First-principles data

With r2SCAN meta-GGA, we obtain for CaO (space group No. 225) (shear plane (111), shear direction [11-2], remaining stresses zero) (remark: past the first instability in r2SCAN) a shortest Ca-O distance (among the unstrained crystal's neighbours, at the highest stress) of 2.12 Å and a longest Ca-O distance (among the unstrained crystal's neighbours, at the highest stress) of 2.81 Å.